Computed values

Within DFT (r2SCAN), a neutral O monovacancy (next to 1 Ge and 2 Hf) in GeHf$_2$O$_8$Ti (space group P2/m, No. 10) (supercell size: 24 atoms, reference: pure elements) (remark: doubtful) is found to have a formation energy of 5.42 eV.
Within rSCAN, Ga replacing Si in BeSb$_2$Si (space group I-42d, No. 122) (1-in-8 replacement) (remark: doubtful: it includes the strain energy of another functional's geometry) is found to have a substitution energy of -0.34 eV.
The (11-20) surface of 3R-AlCuO$_2$ (7.1 Å slab) was studied in DFT-PBEsol, where its surface energy equals 1.51 J/m².
The (10-10) surface of Sc3Pt2Ga3 (space group P-62m) (18.3 Å film) was studied in DFT (r2SCAN), where its theoretical band gap equals 0.00 eV.
The (010) surface of C$_3$SiTa$_3$Ti (space group Cm, No. 8) (7.6 Å slab) was studied in HSE03, where its theoretical band gap equals 0.00 eV.
Ba$_6$Ni$_2$O$_7$Si (space group P1, No. 1) (small pair separation) was studied in DFT (r2SCAN), where its net spin moment of the cell equals 6 μB, its largest spin moment on one atom equals 1.426 μB and its interaction energy of the pair (negative for attraction) equals -2.026 eV.
Within PET-MAD-S 1.6 (machine-learned potential), a neutral As-on-Ga antisite defect (site 1 of 4) in AsGa$_4$In$_3$Sb$_6$ (space group P1, No. 1) (supercell size: 28 atoms, reference: pure elements) is found to have a formation energy of 1.54 eV.
Ge$_2$SiSn (space group Pmc2$_1$, No. 26) was studied in HSEsol, where its theoretical widest gap near the Fermi level equals 0.379 eV and its theoretical gap between filled and empty levels equals 0.379 eV.
Within DFT (r2SCAN), a neutral Pt monovacancy in a sheet of Ge$_2$PtS$_2$Te$_2$ (supercell size: 35 atoms, reference: pure elements) is found to have a formation energy of 2.71 eV.
Ag replacing Ge in D03 Fe$_3$Ge (1-in-8 replacement) was studied in DFT (r2SCAN), where its substitution energy equals 1.81 eV.
Within AM05, the (010) surface of Co$_2$Sn$_3$Y$_3$ (space group C2/m, No. 12) (8.6 Å slab) is found to have a work function of 3.69 eV.
Within rVV10, Hf$_2$S$_8$SnZr (space group C2/m, No. 12) is found to have a hole mass (harmonic mean over directions) of 0.664 m_e, a shear modulus (Hill average) of 22.12 GPa, a Young's modulus (Hill average) of 55.45 GPa and a Poisson's ratio (Hill average) of 0.253.
Nb replacing Sc (3-fold site) in C$_2$SbSc$_3$ (space group P6$_3$/mmc, No. 194) (1-in-18 replacement) was studied in DFT (r2SCAN) (remark: doubtful: the cells may differ in a second way, such as a distortion that only some of them made, so their differences needn't come from the stated change), where its substitution energy equals -1.25 eV.
The (11-20) surface of AgAu$_2$GaSc$_4$ (space group R-3m, No. 166) (7.1 Å slab) was studied in hybrid DFT (HSE06) (remark: doubtful: it includes the strain energy of another functional's geometry), where its surface energy equals 1.21 J/m².
As substituting for Te (site 4 of 8) in Hg7ZnTe8 (space group Pm) (1 in 16) was studied in PET-OMat-S (machine-learned potential), where its substitution energy equals 0.80 eV.
Within PET-OMat-S (machine-learned potential), a neutral U-on-Co antisite in UCoGa5 (space group P4/mmm) (28-atom cell, from the pure elements) is found to have a formation energy of 4.55 eV.
Within DFT-PBEsol, CoPt3Ni4 (space group Cm) is found to have a density of states within about 0.4 eV of the Fermi level of 1.351 states/eV per atom, a spin polarisation near the Fermi level of -48.89 % and a largest spin moment on one atom of 1.896 μB.
Within DFT (r2SCAN), Sn substituting for Al in AlB2N2P (space group I-4m2) (11.1% Sn) is found to have a theoretical widest gap near the Fermi level of 1.286 eV and a theoretical gap between filled and empty levels of 0.000 eV.
Within mBEEF, NP$_2$W$_3$ (space group P-62c, No. 190) is found to have a volume of 12.9 Å³ per atom.
Within DFT (LDA), Te replacing I (site 2 of 5) in CdI$_2$ (space group P-3m1, No. 164) (1-in-30 replacement) is found to have a net spin moment of the cell of 1.004 μB and a largest spin moment on one atom of 0.277 μB.
Within DFT-PBEsol, Cu replacing Ni (next to 3 Co, 2 Fe and 7 Ni) in Co$_7$FeNi$_4$ (space group Cm, No. 8) (1-in-12 replacement) is found to have a density of states within about 0.4 eV of the Fermi level of 1.099 states/eV per atom, a spin polarisation near the Fermi level of -58.01 %, a net spin moment of the cell of 48.89 μB and a largest spin moment on one atom of 2.526 μB.
The (110) surface of CuFeHf$_2$ (space group Fm-3m, No. 225) (8.9 Å slab) was studied in hybrid DFT (HSE06) (remark: doubtful: it includes the strain energy of another functional's geometry), where its surface energy equals 1.90 J/m².
A neutral B interstitial in Ta3W2Mo2P7 (space group P3m1) (42-atom cell, from the pure elements) was studied in DFT (r2SCAN), where its formation energy equals 1.96 eV.
The (010) surface of Mn$_6$PdRh$_5$ (space group Cmmm, No. 65) (12.7 Å slab) was studied in hybrid DFT (HSE06), where its net magnetic moment equals 2.42 μB per atom.
The (100) surface of PtTe5 (space group Cmmm) (8.2 Å film) was studied in MS-B86bl (remark: doubtful: it includes the strain energy of another functional's geometry), where its surface energy equals 0.52 J/m².
Hf substituting for Sc (site 1 of 3) in Sc3MnS6 (space group R3) (1 in 9) was studied in PBEsol+DMFT, where its largest lasting moment of a d shell in the paramagnet equals 4.438 μB and its largest instantaneous moment of a d shell equals 4.488 μB.
Ti2W2CN (space group I-4m2) was studied in DFT-PBEsol, where its bulk modulus equals 235 GPa.
Within DFT (r2SCAN), the (101) surface of Fe$_3$NiPt$_2$ (space group P4/mmm, No. 123) (10.3 Å slab) is found to have a net magnetic moment of 1.84 μB per atom.
MoN$_2$Nb (space group P6$_3$/mmc, No. 194) was studied in DFT (r2SCAN), where its formation energy equals -0.93 eV per atom.
Ga$_2$MnS$_2$Se$_2$ (space group P1, No. 1) was studied in PBE0, where its theoretical widest gap near the Fermi level equals 3.478 eV, its theoretical gap between filled and empty levels equals 3.478 eV and its largest spin moment on one atom equals 4.488 μB.
Within HISS, the (001) surface of Pt$_2$Ru (space group I4/mmm, No. 139) (17.5 Å slab) (remark: doubtful: it includes the strain energy of another functional's geometry) is found to have a surface energy of 1.98 J/m².
Within BLYP, Ta replacing W (site 1 of 2) in O$_6$Sr$_3$W (space group R-3, No. 148) (1-in-4 replacement) is found to have a theoretical widest gap near the Fermi level of 3.093 eV and a theoretical gap between filled and empty levels of 0.000 eV.